{"compound": "B₇NSb₆", "space_group": "R3, #146", "method": "r2SCAN", "static dielectric constant": 12.9}
{"compound": "InSbO4", "space_group": "C2/m", "method": "r2SCAN", "static dielectric constant": 12.7}
{"compound": "Li₂AgAsS₄", "space_group": "I4̄2m, #121", "system": "(100) biaxial strain, ε = +1.5%", "method": "r2SCAN", "static dielectric constant": 7.7}
{"compound": "AuLaO₂", "space_group": "R3̄m, #166", "system": "at the lattice parameters of AgLaO₂", "method": "r2SCAN", "static dielectric constant": 12.6}
{"compound": "ZnScInSSe3", "space_group": "P1", "method": "PBEsol", "static dielectric constant": 10.6}
{"compound": "BaSr₂CaSe₂S₂", "space_group": "P2/m, #10", "method": "r2SCAN", "static dielectric constant": 14.4}
{"compound": "CsAcF4", "space_group": "P4/mmm", "system": "+2% uniaxial strain along [001]", "method": "PBEsol", "static dielectric constant": 8.0}
{"compound": "SrSnS₂", "space_group": "P2₁/m, #11", "method": "PBEsol", "remark": "doubtful", "static dielectric constant": 41.2}
{"compound": "NaK₂TlBr₄", "space_group": "Cmmm, #65", "method": "r2SCAN", "static dielectric constant": 9.8}
{"compound": "MgBe2Se3", "space_group": "Cc", "method": "PBEsol", "static dielectric constant": 8.1}
{"compound": "CaSiGeO₅", "space_group": "C2/c, #15", "method": "PBEsol", "static dielectric constant": 11.5}
{"compound": "LaTe₂", "space_group": "C2/m, #12", "system": "uniaxially strained by +1.5% along [100], zero transverse strain", "method": "PBEsol", "remark": "doubtful", "static dielectric constant": 26.4}